Relaxed structures from a DFT study of Cd on Ga's site at the Ga core of the 90° Shockley partial in GaAs (F-43m)

They can include metastable forms and reference structures, such as a clean host or a free molecule. Learned potentials proposed many of the starting structures, and made any amorphous part.

The defect in the dipole's cell (As288CdGa287, charge -1), relaxed in r2SCAN:
576
Lattice="19.6274 -19.6999 0.0151 21.968 19.6999 -0.0305 0 0 16.0337" pbc="T T T"
As 15.68 -13.53 0.01
As 22.624 -13.541 0.006
Ga 18.004 -12.71 0.011
As 17.972 -10.251 0.009
As 10.981 -10.247 0.021
Ga 20.293 -9.435 0.006
As 20.327 -6.976 0.007
As 27.203 -6.992 0
Ga 22.644 -6.153 0.003
Ga 29.504 -6.197 0.018
Ga 8.594 -6.114 0.017
Ga 15.708 -6.138 0.002
As 8.502 -3.661 0.015
As 22.766 -3.692 0.002
As 29.561 -3.738 0.012
Ga 3.811 -2.863 0.013
Ga 18.192 -2.865 0.001
Ga 25.085 -2.862 -0.006
As 18.533 -0.423 0.002
Ga 1.106 0.416 0.019
Ga 7.914 0.404 0.049
As 35.443 2.83 0.003
As 21.143 2.872 -0.003
Ga 23.47 3.708 -0.005
Ga 37.755 3.713 -0.013
As 30.601 6.11 0.031
As 16.701 6.173 0.01
As 23.579 6.163 -0.002
Ga 18.988 6.983 -0.002
Ga 25.907 6.979 0.002
Ga 32.938 6.965 -0.001
As 19.021 9.435 0.003
As 25.945 9.439 -0.002
Ga 14.426 10.204 0.028
Ga 21.315 10.262 -0.007
Ga 28.27 10.264 0.01
As 21.279 12.72 -0.01
As 28.245 12.727 -0.007
Ga 16.685 13.466 -0.01
Ga 23.581 13.545 -0.013
As 23.473 16.001 -0.023
Ga 18.848 16.801 -0.021
As 3.447 -0.413 0.075
Ga 30.586 3.625 0.086
As 14.402 12.646 0.067
Ga 31.871 -3.014 0.215
Ga 13.884 0.63 0.261
As 32.428 -0.623 0.723
Ga 11.633 0.602 1.304
As 34.722 -0.613 1.741
As 12.244 -3.565 1.849
Ga 12.182 -6.042 1.942
As 28.791 -0.47 1.949
Ga 24.326 0.428 1.933
As 10.79 2.828 1.899
Ga 8.713 7 1.944
As 16.979 -16.815 2.011
Ga 19.285 -15.985 2.015
As 19.171 -13.534 2.011
As 26.049 -13.51 1.987
Ga 14.473 -12.741 2.016
Ga 21.479 -12.717 2.009
As 14.468 -10.26 2.009
As 21.443 -10.261 2.007
As 28.309 -10.263 1.988
Ga 30.617 -9.508 2
Ga 9.817 -9.382 2.03
Ga 16.805 -9.432 2.014
Ga 23.746 -9.436 2.006
As 30.603 -7.077 2.007
As 16.844 -6.966 2.019
As 23.772 -6.982 2.005
As 9.831 -6.893 2.016
Ga 19.18 -6.151 2.012
Ga 26.076 -6.176 2.001
As 5.027 -3.666 2.025
As 19.308 -3.691 2.017
As 26.168 -3.717 1.998
Ga 35.104 -3.033 2.007
Ga 21.643 -2.856 2.002
Ga 28.47 -2.928 2.013
Ga 14.689 -2.798 1.977
As 21.973 -0.408 1.985
Ga 17.493 0.415 2.031
Ga 39.272 0.433 1.971
As 4.232 2.872 1.997
As 17.704 2.87 2.003
As 24.639 2.875 1.987
Ga 34.154 3.579 2.008
Ga 6.492 3.747 1.957
Ga 20.005 3.694 2.003
Ga 27.008 3.675 1.998
Cd 13.157 3.814 1.992
As 27.087 6.144 2
As 34.101 6.079 1.994
As 20.121 6.151 2.003
As 13.265 6.358 1.999
Ga 29.434 6.95 2.041
Ga 15.563 7.007 2.009
Ga 22.426 6.985 2.002
As 15.598 9.442 2.025
As 22.469 9.445 2.001
As 29.463 9.436 2.014
Ga 17.877 10.257 2.008
Ga 24.782 10.273 2.001
As 17.837 12.702 2.007
As 24.76 12.734 1.995
Ga 20.12 13.531 1.996
Ga 27.078 13.574 2.001
As 20.006 15.984 1.983
Ga 22.286 16.821 1.98
As 21.957 19.276 1.984
Ga 32.889 -6.303 2.114
Ga 7.35 -2.784 2.063
As 15.203 -0.391 2.065
Ga 4.652 0.425 2.062
As 31.708 2.777 2.137
As 32.853 -3.87 2.238
As 7.036 -0.331 2.196
Ga 31.035 0.401 2.453
As 11.781 -0.366 3.645
Ga 11.206 -2.742 3.916
As 38.073 -0.427 3.913
Ga 27.646 0.41 3.903
Ga 35.691 0.418 3.879
Ga 9.83 3.782 3.921
As 9.854 6.223 3.939
As 20.435 -16.824 4.017
Ga 22.728 -15.997 4.019
As 15.677 -13.542 4.014
As 22.62 -13.546 4.013
Ga 18.002 -12.719 4.013
Ga 24.914 -12.727 4.005
As 10.982 -10.257 4.026
As 17.974 -10.261 4.012
As 24.868 -10.278 4.007
Ga 27.165 -9.483 3.997
Ga 13.307 -9.383 4.004
Ga 20.294 -9.442 4.01
As 20.331 -6.985 4.01
As 27.159 -7.047 4.005
As 13.326 -6.896 3.982
Ga 29.467 -6.331 4.011
Ga 22.643 -6.154 4.006
Ga 15.685 -6.107 4.02
Ga 8.676 -5.993 4.027
As 29.459 -3.914 4.001
As 36.235 -3.765 4.032
As 22.762 -3.698 4.002
As 15.78 -3.644 4.029
As 8.705 -3.488 4.031
Ga 3.785 -2.875 4.018
Ga 25.075 -2.874 3.998
Ga 18.161 -2.846 4.018
As 3.445 -0.42 4.015
As 25.349 -0.42 3.973
Ga 1.128 0.422 3.994
Ga 20.87 0.423 4.023
As 28.15 2.834 4.024
As 21.155 2.874 4.002
As 35.414 2.86 3.995
As 7.537 3.004 4.01
Ga 16.581 3.656 4.029
Ga 23.483 3.704 3.994
Ga 37.752 3.701 3.977
As 16.67 6.124 4.006
As 23.594 6.166 4
Ga 12.139 7.047 3.997
Ga 18.964 6.951 4.005
Ga 25.922 6.992 4.001
Ga 32.94 6.951 4.008
As 19.009 9.409 4.006
As 12.116 9.473 4.027
As 25.968 9.461 4
Ga 14.435 10.194 4.035
Ga 21.303 10.248 4.006
Ga 28.299 10.307 4.009
As 21.27 12.706 4
As 28.308 12.79 3.999
Ga 16.686 13.484 4.019
Ga 23.571 13.533 3.996
As 23.455 15.988 3.986
Ga 18.85 16.82 3.98
As 18.523 -0.404 4.075
Ga 14.086 0.379 4.091
As 14.332 2.808 4.051
Ga 30.569 3.617 4.132
As 30.596 6.103 4.073
As 14.421 12.626 4.08
Ga 31.669 -3.041 4.242
Ga 8.078 0.622 4.283
As 31.155 -0.636 4.77
Ga 10.321 0.604 5.319
As 28.852 -0.617 5.762
As 34.775 -0.477 5.927
Ga 39.249 0.42 5.927
As 10.944 2.926 5.9
As 16.955 -16.824 6.015
Ga 19.269 -15.998 6.019
As 19.161 -13.543 6.02
As 26.042 -13.502 6.028
Ga 14.509 -12.699 6.018
Ga 21.471 -12.726 6.019
As 21.433 -10.27 6.017
As 28.308 -10.264 6.003
As 14.487 -10.233 6.005
Ga 30.602 -9.465 6.04
Ga 9.818 -9.387 6.029
Ga 16.82 -9.425 6.014
Ga 23.736 -9.446 6.008
As 16.858 -6.968 6.009
As 23.757 -6.995 6.012
As 30.597 -7.037 6.046
As 9.829 -6.899 6.028
Ga 19.191 -6.152 6.013
Ga 26.062 -6.205 6.01
Ga 12.179 -6.052 6.009
As 26.129 -3.757 6.01
As 5 -3.696 6.014
As 19.32 -3.698 6.008
As 12.235 -3.571 6.009
Ga 28.425 -3.022 5.985
Ga 21.654 -2.863 6.009
Ga 35.077 -2.942 6.018
Ga 7.309 -2.806 6.012
As 21.991 -0.416 6.017
Ga 24.307 0.44 5.998
As 4.212 2.874 6.02
As 17.727 2.86 6.028
As 24.623 2.886 6.007
Ga 13.253 3.687 5.989
Ga 20.03 3.684 6.017
Ga 26.976 3.704 6
Ga 34.233 3.694 6.037
Ga 6.472 3.756 6.03
As 13.252 6.149 5.98
As 20.122 6.145 6.008
As 27.076 6.164 6.013
As 34.154 6.156 6.01
Ga 15.547 6.946 6.011
Ga 8.715 6.992 5.954
Ga 22.43 6.976 6.004
Ga 29.419 6.978 6.048
As 15.57 9.393 6.036
As 22.468 9.435 6.007
As 29.457 9.454 6.022
Ga 17.862 10.214 6.009
Ga 24.781 10.259 6.005
As 17.836 12.664 6.01
As 24.751 12.718 5.999
Ga 20.113 13.527 6.001
Ga 27.066 13.551 5.996
As 20.003 15.986 5.988
Ga 22.286 16.826 5.989
As 21.973 19.286 5.963
Ga 32.897 -6.29 6.093
Ga 14.654 -2.804 6.072
As 6.754 -0.398 6.088
Ga 4.472 0.413 6.054
Ga 17.334 0.416 6.082
As 32.865 -3.854 6.173
As 14.952 -0.37 6.228
As 31.908 2.828 6.151
Ga 32.549 0.446 6.46
As 10.203 -0.385 7.633
Ga 10.819 -2.77 7.912
As 25.51 -0.419 7.937
Ga 27.9 0.424 7.896
Ga 35.928 0.393 7.882
Ga 9.875 3.763 7.918
As 20.419 -16.828 8.029
Ga 22.71 -15.998 8.031
As 15.679 -13.531 8.026
As 22.622 -13.54 8.024
Ga 18.003 -12.712 8.026
Ga 24.906 -12.679 8.017
As 17.972 -10.254 8.023
As 10.982 -10.248 8.038
As 24.877 -10.235 8.017
Ga 13.317 -9.415 8.015
Ga 20.292 -9.436 8.021
Ga 27.183 -9.442 8.005
As 20.328 -6.978 8.021
As 27.2 -6.991 8.017
As 13.359 -6.946 7.991
Ga 15.712 -6.153 8.023
Ga 22.644 -6.153 8.018
Ga 29.5 -6.191 8.041
Ga 8.597 -6.11 8.033
As 36.225 -3.796 8.004
As 8.506 -3.655 8.033
As 15.846 -3.704 8.022
As 22.767 -3.693 8.016
As 29.559 -3.734 8.032
Ga 3.809 -2.865 8.03
Ga 18.199 -2.873 8.021
Ga 25.085 -2.862 8.009
As 18.546 -0.43 8.024
As 38.223 -0.437 7.964
Ga 1.103 0.414 8.037
Ga 20.862 0.42 8.005
As 35.441 2.829 8.019
As 7.625 2.88 7.997
As 21.161 2.869 8.021
As 28.189 2.863 7.981
As 14.365 2.995 8.03
Ga 16.647 3.743 8.019
Ga 23.484 3.709 8.015
Ga 37.753 3.712 8.003
As 30.602 6.111 8.047
As 9.841 6.2 7.959
As 16.707 6.181 8.02
As 23.583 6.164 8.014
Ga 12.143 6.97 7.982
Ga 18.999 6.985 8.014
Ga 25.91 6.98 8.019
Ga 32.939 6.964 8.016
As 12.129 9.406 8.002
As 19.02 9.434 8.018
As 25.947 9.441 8.015
Ga 14.426 10.197 8.04
Ga 21.315 10.262 8.01
Ga 28.272 10.266 8.027
As 21.278 12.718 8.007
As 28.247 12.729 8.01
Ga 16.684 13.46 8.007
Ga 23.58 13.543 8.004
As 23.471 15.999 7.994
Ga 18.846 16.798 7.996
As 3.444 -0.416 8.092
Ga 7.91 0.399 8.07
Ga 30.587 3.626 8.101
As 14.401 12.64 8.084
Ga 31.87 -3.013 8.232
Ga 13.899 0.611 8.293
As 32.428 -0.624 8.741
Ga 11.65 0.608 9.318
As 34.721 -0.615 9.758
As 12.248 -3.568 9.867
As 10.967 2.929 9.911
As 16.972 -16.817 10.027
Ga 19.275 -15.986 10.031
As 19.168 -13.534 10.028
As 26.045 -13.507 10.004
Ga 14.472 -12.744 10.032
Ga 21.475 -12.716 10.025
As 14.469 -10.264 10.026
As 21.439 -10.261 10.023
As 28.305 -10.262 10.005
Ga 30.616 -9.513 10.017
Ga 9.819 -9.382 10.046
Ga 16.807 -9.442 10.032
Ga 23.741 -9.433 10.023
As 30.602 -7.082 10.023
As 16.85 -6.979 10.037
As 23.769 -6.98 10.022
As 9.832 -6.893 10.033
Ga 19.184 -6.157 10.029
Ga 26.073 -6.174 10.018
Ga 12.184 -6.047 9.959
As 5.025 -3.668 10.042
As 19.315 -3.698 10.035
As 26.166 -3.715 10.015
Ga 35.103 -3.036 10.024
Ga 21.649 -2.86 10.019
Ga 28.466 -2.921 10.03
Ga 14.695 -2.815 9.996
As 28.79 -0.465 9.966
As 21.982 -0.413 10.003
Ga 24.333 0.427 9.95
Ga 39.268 0.431 9.987
As 4.233 2.871 10.014
As 17.726 2.866 10.023
As 24.653 2.874 10.004
Ga 34.153 3.578 10.025
Ga 20.026 3.695 10.021
Ga 27.017 3.675 10.014
Ga 6.491 3.75 9.975
Ga 13.214 3.814 9.987
As 27.09 6.144 10.017
As 34.1 6.077 10.011
As 13.265 6.235 10.017
As 20.127 6.152 10.02
Ga 8.708 7.004 9.961
Ga 15.571 6.974 10.027
Ga 22.432 6.986 10.019
As 15.577 9.414 10.042
As 22.47 9.445 10.018
As 29.464 9.437 10.031
Ga 17.865 10.234 10.024
Ga 24.783 10.273 10.018
As 17.828 12.684 10.023
As 24.76 12.734 10.012
Ga 20.111 13.52 10.012
Ga 27.078 13.572 10.017
As 20.001 15.975 10
Ga 22.281 16.815 9.996
As 21.953 19.271 10
Ga 32.888 -6.306 10.131
Ga 7.347 -2.788 10.079
As 15.219 -0.408 10.084
Ga 4.647 0.423 10.079
Ga 17.507 0.408 10.051
Ga 29.436 6.951 10.057
As 7.03 -0.336 10.215
As 31.708 2.777 10.154
As 32.852 -3.872 10.255
Ga 31.034 0.402 10.47
As 11.76 -0.362 11.647
Ga 11.201 -2.747 11.929
As 38.072 -0.43 11.93
Ga 27.647 0.412 11.922
Ga 35.69 0.417 11.896
Ga 9.859 3.794 11.946
As 20.426 -16.826 12.029
Ga 22.717 -15.997 12.029
As 15.676 -13.543 12.032
As 22.617 -13.545 12.028
Ga 18.001 -12.721 12.032
Ga 24.911 -12.723 12.022
As 10.983 -10.258 12.043
As 17.974 -10.264 12.032
As 24.864 -10.275 12.023
Ga 27.161 -9.482 12.015
Ga 13.307 -9.386 12.021
Ga 20.293 -9.443 12.029
As 20.331 -6.986 12.029
As 27.157 -7.046 12.021
As 13.328 -6.901 11.998
Ga 29.463 -6.325 12.022
Ga 22.643 -6.155 12.026
Ga 15.689 -6.118 12.035
Ga 8.676 -5.995 12.043
As 29.457 -3.91 12.014
As 36.233 -3.769 12.048
As 15.791 -3.659 12.041
As 22.764 -3.699 12.022
As 8.703 -3.49 12.046
Ga 3.783 -2.877 12.034
Ga 18.168 -2.852 12.033
Ga 25.076 -2.874 12.017
As 3.439 -0.423 12.03
As 25.351 -0.42 11.992
Ga 1.123 0.42 12.009
Ga 20.878 0.419 12.039
As 28.153 2.835 12.044
As 14.287 2.863 11.953
As 21.176 2.869 12.013
As 35.411 2.86 12.013
As 7.568 2.998 12.003
Ga 16.583 3.674 12.021
Ga 23.499 3.704 12.008
Ga 37.75 3.7 11.995
As 16.677 6.132 12.031
As 9.846 6.229 11.96
As 23.597 6.166 12.017
Ga 12.139 7.01 12.027
Ga 18.975 6.954 12.024
Ga 25.925 6.992 12.018
Ga 32.94 6.95 12.025
As 12.124 9.442 12.026
As 19.007 9.409 12.024
As 25.97 9.461 12.017
Ga 21.302 10.247 12.022
Ga 28.3 10.307 12.026
As 21.268 12.704 12.016
As 28.307 12.79 12.015
Ga 16.684 13.478 12.036
Ga 23.569 13.532 12.013
As 23.453 15.986 12.003
Ga 18.848 16.817 11.997
As 18.532 -0.411 12.093
Ga 14.063 0.389 12.07
As 30.596 6.103 12.09
Ga 14.435 10.187 12.056
As 14.419 12.62 12.095
Ga 30.57 3.617 12.15
Ga 31.669 -3.041 12.258
Ga 8.073 0.609 12.301
As 31.155 -0.636 12.787
Ga 10.313 0.6 13.339
As 28.852 -0.617 13.78
As 34.776 -0.477 13.944
Ga 39.249 0.42 13.944
As 10.941 2.92 13.927
As 16.955 -16.824 14.032
Ga 19.269 -15.998 14.036
As 19.161 -13.543 14.039
As 26.042 -13.504 14.038
Ga 14.509 -12.699 14.036
Ga 21.471 -12.726 14.036
As 21.433 -10.27 14.036
As 28.308 -10.264 14.017
As 14.487 -10.233 14.023
Ga 30.603 -9.465 14.037
Ga 9.818 -9.388 14.046
Ga 16.82 -9.424 14.033
Ga 23.736 -9.446 14.028
As 16.858 -6.967 14.028
As 23.757 -6.995 14.031
As 30.597 -7.037 14.048
As 9.829 -6.899 14.045
Ga 19.191 -6.152 14.031
Ga 26.062 -6.205 14.028
Ga 12.179 -6.052 14.022
As 26.129 -3.757 14.029
As 5 -3.697 14.03
As 19.321 -3.698 14.028
As 12.238 -3.572 14.017
Ga 28.425 -3.022 14.002
Ga 21.654 -2.863 14.028
Ga 35.077 -2.942 14.034
Ga 7.308 -2.807 14.029
As 21.991 -0.416 14.037
Ga 24.307 0.441 14.016
As 4.208 2.874 14.018
As 17.729 2.86 14.014
As 24.624 2.886 14.027
Ga 13.248 3.69 13.97
Ga 20.031 3.684 14.008
Ga 26.977 3.704 14.02
Ga 6.468 3.755 14.019
As 20.123 6.145 14.026
As 13.25 6.152 14.013
As 27.076 6.164 14.031
As 34.154 6.157 14.028
Ga 15.546 6.946 14.04
Ga 8.715 6.991 13.988
Ga 22.43 6.976 14.021
As 22.468 9.435 14.022
As 29.456 9.454 14.039
Ga 17.862 10.215 14.03
Ga 24.781 10.259 14.021
As 17.836 12.664 14.027
As 24.75 12.717 14.015
Ga 20.112 13.527 14.019
Ga 27.065 13.55 14.013
As 20.003 15.986 14.005
Ga 22.286 16.826 14.006
As 21.973 19.286 13.981
Ga 32.897 -6.29 14.108
Ga 14.654 -2.79 14.061
As 6.749 -0.401 14.106
Ga 4.469 0.413 14.066
Ga 17.323 0.418 14.086
Ga 34.233 3.695 14.055
Ga 29.419 6.978 14.066
As 15.57 9.394 14.057
As 32.866 -3.854 14.188
As 14.936 -0.352 14.215
As 31.908 2.829 14.169
Ga 32.55 0.446 14.477
As 10.2 -0.404 15.636
Ga 10.816 -2.78 15.919
Ga 27.899 0.422 15.915
Ga 35.929 0.394 15.899
As 14.398 2.964 15.937
Ga 9.842 3.748 15.947
As 20.425 -16.826 16.042
Ga 22.718 -15.998 16.042
Ga 24.91 -12.684 16.033
As 24.881 -10.238 16.033
Ga 13.316 -9.411 16.031
Ga 27.187 -9.442 16.023
As 13.358 -6.941 16.007
As 36.226 -3.792 16.021
As 15.835 -3.685 16.028
As 25.508 -0.419 15.957
As 38.224 -0.434 15.982
Ga 20.851 0.424 16.018
As 7.589 2.88 15.986
As 28.187 2.862 16.001
Ga 16.642 3.728 16.006
As 9.849 6.192 15.98
Ga 12.14 7.006 16.013
As 12.121 9.437 16.002
